| formula | symmetry | system | theory | remark | result |
|---|---|---|---|---|---|
| an O vacancy with added 2 H near the interface of amorphous Al2O3 on amorphous InGaZn4O7 | - | 0.1 Å into the amorphous Al2O3 from interface 1 | r²SCAN | one site in one model; a nearby site is lower; a lower state of another sort isn't counted; a lower structure may be missing; the passivant doesn't stay bonded at the defect; not checked against measurements | E_reaction (passivation, H2 reservoir) at EF = E_midgap of amorphous InGaZn4O7, negative for exothermic -1.10 eV |
| gas-phase dissociation Ta(NtBu)(NEt2)⁺ (rearranged) → Ta(NtBu)⁺ + NEt2 | - | - | ωB97M-V//ωB97X-D3(BJ) | not checked against measurements; a ground state's spin is unsure; spin-contaminated | fragmentation energy at 0 K 4.73 eV |
| the reaction Ru(C2H5)(CO)* → Ru(CO)* + C2H5* on Ru(10-11) | - | - | RPBE//rev-vdW-DF2 | - | activation barrier relative to the adsorbed reactant 0.41 eV |
| the transition state of the gas-phase reaction Hf(CH3)2Cp2 + cyclo[OSiH2OSiH2OSiH2] → Hf(OSiH2OSiH2OSiH2(cyclo[CHCHCHCHCH]))(CH3)2Cp | - | singlet path; second reactant: a molecular model of a siloxane ring of three Si; surface modeled: silica | ωB97X-D3(BJ) | another of the model's groups binds in the highest saddle, which may lie too low | C-Si Mayer bond order (extra bond between the reactants) 0.31; Hirshfeld fragment charge (first reactant) 0.02 e |
| orthorhombic PdSi | - | - | r²SCAN | not checked against measurements | specific Sharvin conductance, (001) plane 0.459 ×10¹⁵ S/m²; specific Sharvin conductance, (100) plane 0.611 ×10¹⁵ S/m²; specific Sharvin conductance, (010) plane 0.496 ×10¹⁵ S/m²; specific Sharvin conductance, (110) plane 0.542 ×10¹⁵ S/m²; specific Sharvin conductance, (101) plane 0.580 ×10¹⁵ S/m²; specific Sharvin conductance, (011) plane 0.501 ×10¹⁵ S/m² |
| Ru2Si | Pnma | monocrystalline with (101) top facet, current flow along [010], zero surface specularity | r2SCAN + a Boltzmann size-effect model | not checked against measurements; its bulk resistivity comes from a calculation that missed its lab check | resistivity of a 5 nm wide square wire at 295 K 40.5 uOhm cm; resistivity of a 10 nm wide square wire at 295 K 33.1 uOhm cm; resistivity of a 20 nm wide square wire at 295 K 29.4 uOhm cm |
| clean W(110) | - | surface W atom (bonded to H and 10 W, and to C of the adsorbate; 0.1 Å above the adsorbate-free surface's top heavy atom; one of 4 alike) beside intact adsorbed RuCp2, surface coverage 0.88 nm⁻² | r2SCAN ΔSCF on r2SCAN+rVV10 geometries | its lab check passed, but had no case like this; partly dissociated, with a bond stretched by over 18% | W 4f7/2 core-electron binding energy (CEBE) from EF on a scale anchored to one measured line 31.28 eV; W 4f7/2 BE shift from the substrate signal -0.11 eV; initial-state term of ΔEB(W 4f7/2) relative to the substrate line -0.01 eV; final-state component of the W 4f7/2 CLS (referenced to the substrate line) -0.10 eV |
| MgCl2 bulk | R-3m | etch reaction MgCl2(s) + H2(g) → MgHCl(g) + HCl(g) | ωB97M-V//r2SCAN+rVV10 | only r2SCAN+rVV10 has a lab check's verdict | overall ΔE per removed atom 4.47 eV |
| AlN(0001) fully covered by NH2 and NH3 in a 3:1 ratio, one per top Al site | - | reaction N-H* + MoO2Br2 → N-MoOBr2(OH)*, simulation cell cross-section 1.00 nm² | HSE06-D3(BJ)//r2SCAN+rVV10 | r2SCAN+rVV10 missed its lab check on barriers; a lower path may exist; a proton moves first, over the path's highest saddle; includes a surface proton's move; other bonds change too; the polar slab has an unscreened field | ETS − EIS, with the adsorbed state as initial state (IS) 0.19 eV |
| gas-phase dissociative electron attachment e⁻ + CH3CHFCH3 → iPr + F⁻ | - | parent molecule: 2-fluoropropane | B2GP-PLYP-D3(BJ)//ωB97X-D3(BJ) | not checked against measurements | thermodynamic energy threshold E_thr at 0 K 1.46 eV |
| wurtzite ZnO | P63mc | As on O's site, charge +1, spin 1, about C1 symmetry, nucleus: O with 4 Zn at 1.93 to 2.00 Å, 3.26 Å from the atom with the most spin, mean of 3 alike | PBEsol on HSE06 geometries | - | isotropic ¹⁷O HFCC -7.68 MHz; electron–nuclear dipolar coupling constant T for ¹⁷O (A∥ = A_iso + 2T) -4.90 MHz; ¹⁷O CQ -0.92 MHz; atomic spin population (Voronoi partitioning) 0.062 electrons |
| one N atom replacing one O atom in amorphous In-Ga-Zn oxide (In:Ga:Zn atomic ratio 5:1:6) | - | O site with bond lengths of 2.02, 2.03 Å (O–Zn) and 2.17, 2.19 Å (O–In) before defect formation, εF at the CBM, μ = ½E(N2) and ½E(O2) | r²SCAN | a learned potential made the glass; not checked against measurements, and a related check on crystals missed; one site in one model; in a larger cell the conduction band may take its electrons | E^f (q = -1) 4.56 eV |
| Ni2CuSn | Fm-3m | r2SCAN structure | r²SCAN | the lattice has imaginary phonons at 295 K in one or more functionals | vF (Fermi-surface average) 6.83 ×10⁵ m/s |
| W(001)/o-Hf0.5Zr0.5O2/W(001) capacitor with an excess of 6.0 O/nm² | - | W atom (bonded to 2 O at 2.00 to 2.29 Å and 7 W at 2.65 to 3.10 Å; in the electrode's outer plane that the polarization points towards) in a stack | LAK ΔSCF on r2SCAN geometries | atoms' shifts narrowly missed their lab check; one small model of the interface; the stack has a lower, rebuilt form | BE(W 4f7/2) from the Fermi level after calibration against a single measured line 31.15 eV; W 4f BE shift vs. the electrode-interior average 0.11 eV |
| the reaction Al(CH3)ClF* → Al(CH3)Cl* + F* on Al/Rh-terminated RhAl(110) | - | - | RPBE//rev-vdW-DF2 | - | activation barrier relative to the adsorbed reactant 0.64 eV; transition-state energy referenced to the vapor-phase reactant -0.35 eV |
| SiO2/4H-SiC stack with (0001) and (000-1) interfaces (model 4) | - | C atom (bonded to 4 Si at 1.85 to 1.90 Å; 2.6 Å from the defect's centre; 1.4 Å into the 4H-SiC from the interface at the Si face (0001) of 4H-SiC) at a C dangling bond (backed by three Si, a C adatom on the hollow site) (charge 0; spin moment 1 μB; 0.4 Å into the amorphous SiO2 from the interface at the Si face (0001) of 4H-SiC) in a stack | HSE | one small model of the interface | ground-state intrinsic atomic orbital charge q_IAO of C -1.10 e |
| Ce-doped polar orthorhombic Hf0.5Zr0.5O2 (Pca2₁) with Ce on 6.25% of cation sites | - | unstressed, one Hf15Zr15Ce2O64 SQS, +P to −P along the lowest unconstrained path located, 32 f.u. switched | HSE06 on r2SCAN+rVV10 geometries | - | theoretical bandgap energy (at the transition state) 4.1 eV |
| a-In–Ga–Zn–O with cation ratio In:Ga:Zn = 2:1:1 | - | In atom (neighbours O at 2.11, 2.12, 2.17, 2.20 and 2.21 Å; nearest metal Ga at 3.10 Å; 4.76 Å from the defect) at an O vacancy holding one H (charge 0; as H on metal; the missing O was bonded to 1 In, 1 Ga and 1 Zn; nearest metals Zn at 2.0 Å, Ga at 2.2 Å, In at 2.2 Å, Ga at 3.0 Å and Zn at 3.5 Å) | HSE06 on r2SCAN geometries | not checked against measurements; a learned potential made the glass; the structure isn't a minimum in HSE06; it may ionize in a larger cell; this method's Ga and In couplings were 30 to 70% too small in two measured radicals; the isotropic part lacks core polarization; this form is never the stable one in HSE06 | a_iso(¹¹⁵In) 148 MHz; smallest-magnitude principal value of the ¹¹⁵In hyperfine tensor 135 MHz; ¹¹⁵In hyperfine coupling tensor principal component (intermediate in magnitude) 135 MHz; largest-magnitude eigenvalue of the In-115 hyperfine matrix 172 MHz |
| amorphous SiO2 | - | one CO2 molecule, at one cell's bottleneck, in a ring of 9 Si and 9 O atoms, centred 2.19 Å from the nearest atom of the undisturbed glass, closest contact C to O 2.53 Å | PBE0-D3(BJ) on r2SCAN+rVV10 geometries | not checked against measurements; a learned potential made the glass | Ea for permeation (highest transition state on the easiest route through the glass vs. the free gas) 0.79 eV; activation energy for diffusion, from the most stable site to the top of the easiest path through the glass 1.31 eV |
| monoclinic Ga2O3 | - | nitrogen on the oxygen site, charge 0, spin 1/2, on the O site with 3 Ga at a mean 1.87 Å, about Cs symmetry, nucleus: Ga with 3 O at 1.84 to 1.87 Å and 1 N at 1.88 Å, 1.88 Å from the atom with the most spin, mean of 2 alike | HSE | - | ⁶⁹Ga quadrupole coupling constant 15.9 MHz; asymmetry parameter η 0.52; atomic spin population (Voronoi partitioning) -0.001 electrons; net s-electron spin within the atom's projector augmented-wave sphere -0.007 electrons; PAW-sphere p spin population of the atom -0.009 electrons; integrated d spin density inside the atomic PAW sphere 0.009 electrons |
| clean InN (11-20) facet | - | reaction Zn (adatom) + In (top layer) → Zn (top layer) + In (adatom) (incorporation of an adatom), periodic surface cell, 1.40 nm² | r2SCAN+rVV10 | - | Bader charge of the Zn atom (as an adatom) 0.34 e; Bader charge of the Zn atom (in the top layer) 1.01 e |
| Rh(C2H4)(PF3)2* fragmentation step giving Rh(PF3)2* + C2H4* on an Rh(111) slab | - | - | rev-vdW-DF2 | - | stretched Rh-C bond length in the TS geometry (bond breaking) 2.42 Å; ν_imag of the transition state (magnitude, slab frozen) 183 1/cm; net atomic Bader charges summed over the adsorbate in the transition state -0.11 e; zero-point energy correction to the forward activation energy -0.04 eV |
| the reaction PH* → H* + P* on Si-terminated MnP-type RhSi(011) (axes b < a < c) | - | - | harmonic transition-state theory on rev-vdW-DF2 | this method missed its lab check on barriers | log10 of the forward rate constant in s⁻¹ at 200 °C 8.5; log10 of the forward rate constant in s⁻¹ at 300 °C 9.3; log10 of the forward rate constant in s⁻¹ at 400 °C 9.9; log10 kb (s⁻¹ per site, unit coverages) at 300 °C 7.9 |
| the gas-phase dissociation TeHBr⁻ → TeBr + H⁻ | - | - | ωB97M-V//ωB97X-D3(BJ) | not checked against measurements | fragmentation energy at 0 K 3.61 eV |
| gaseous CHBrI2 | - | name: bromodiiodomethane | B2GP-PLYP-D3(BJ)//ωB97X-D3(BJ) | not checked against measurements | adiabatic ionization energy (rearranged cation) 9.06 eV; EA_vert 0.72 eV; EA_adiab 1.42 eV; vertical detachment energy (VDE) of the anion 2.42 eV |
| isolated GaN(11-20) slab of 10 cation planes built from the P6_3mc wurtzite phase | - | with 3 adsorbed H2O per face in a 29 Å² surface unit cell | r2SCAN+rVV10 | not checked against measurements; some molecules are loosely bound and turn easily; sensitive to the arrangement of H; the k-mesh can miss a band edge | ionization potential (IP) at the face with the higher vacuum level 5.97 eV; ionisation energy I measured to the lower of the slab's two vacuum levels 5.86 eV; χ (face with higher E_vac) 3.34 eV; depth of the conduction band minimum below the lower of the two surface vacuum levels 3.23 eV; theoretical bandgap energy (counting any surface states) 2.6 eV |
| hydrogen interstitial near the heterointerface of an amorphous Al2O3 film on amorphous InGa3Zn2O8 | - | amorphous InGa3Zn2O8 layer, 4.0 Å away from interface 1, bonded to 1 oxygen when the charge is +1, and to 1 gallium and 1 zinc when it is -1 | TASK | one site in one model; the glass itself may hold the carrier; includes a wider rearrangement of the stack; the same calculation in HSE06 missed its lab check | thermodynamic charge-state transition energy (+1/-1) measured from the valence band top of amorphous InGa3Zn2O8 2.63 eV |
| Ge(100)-2×1 fully covered by Cl-Ge-Ge-Cl dimers | - | recoil ejection of Cl from the surface, primary knock-on atom Cl in the topmost position, 1 Cl–Ge bond to the slab, directed along the normal toward vacuum, 1.28 nm² cell, 0 K | r²SCAN | this method missed its lab check on differences between elements' cohesive energies | vertical dissociation energy for removing a neutral chlorine atom at fixed geometry 3.52 eV |
| gas-phase dissociative ionization e⁻ + TaF4(SMe) → TaF3(SMe)⁺ + F + 2 e⁻ | - | - | r2SCAN-D4//ωB97X-D3(BJ) | not checked against measurements | thermodynamic energy threshold E_thr at 0 K 12.91 eV |
| first transition state in the aqueous oxidation of the Ge-Si bond of Ge(SiH3)(OH)2-SiH3 (a cluster model of SiGe) by H2O2 with HCl | - | 3 further explicit waters, etchant at 1 mol/L, its parts already together, multistep oxidation; at this point: Si-O forms, Ge-Si breaks and 2 H transfers | B3LYP-D4/C-PCM | - | Ge–Si(leaving group) distance 2.542 Å; modulus of the imaginary frequency ωi 180 1/cm |
| TlSr | Pm-3m | r2SCAN-optimized geometry | r²SCAN | - | specific Sharvin conductance, (001) plane 0.451 ×10¹⁵ S/m²; specific Sharvin conductance, (110) plane 0.554 ×10¹⁵ S/m²; specific Sharvin conductance, (111) plane 0.606 ×10¹⁵ S/m² |
| cubic Laves phase Be2Cu | - | r2SCAN-optimized geometry | HSE | - | ρ₀λ product (constant mean free path approximation) 13.1 ×10⁻¹⁶ Ω m² |